First-principles data

formula; symmetry; case; method; result
Li2ZnSe2; Pmn2_1; -; hybrid DFT (HSE06); "calculated direct band gap 3.20 eV; bandgap calculated with spin–orbit coupling (SOC) 3.09 eV"
(NO2)8(PClF5)(PF6)7; Amm2; -; HSE06+D3; magnetization M 0.00 μ_B/atom
Hf2O2SeS; P4mm; -; r2SCAN+rVV10; "shear modulus of elasticity 92 GPa; modulus of elasticity 233 GPa"
HfNi4As2; P4_2/mnm; (221) face, no spin; DFT (r2SCAN); E_surf 1.53 J m⁻²
Sb3NF6; Pbcm; -; r2SCAN+rVV10; magnetization M 0.00 μ_B/atom
Ti28Au12Si2C21; P-1; (001) face; the study of adsorption in HSE06 (starting from r2SCAN's structures); "DFT-HSE06 adsorption energy of atomic hydrogen -0.38 eV; DFT-HSE06 adsorption energy of atomic chlorine -0.99 eV; difference in adsorption energies (H minus Cl) at the HSE06 level 0.61 eV"
TiTaAl2; Pmmn; (100) face; DFT (r2SCAN); vacuum work function 4.48 eV
BaCu2Si2; I4/mmm; -; DFT (r2SCAN); B0 81 GPa
ZrTe3; C2/m; -; r2SCAN+D4; formation energy per atom -0.75 eV atom⁻¹
RbNaCa2I6; C2/m; -; r2SCAN+rVV10, for its lowest face; "specific surface energy 0.07 J m⁻²; E_vac − E_VBM for this surface 7.18 eV"
CuIn2PS2; I-4m2; -; DFT (r2SCAN); formation energy per atom -0.54 eV atom⁻¹
RbAg2AsS4; P3_121; -; r2SCAN+rVV10; "shear modulus of elasticity 16 GPa; modulus of elasticity 43 GPa"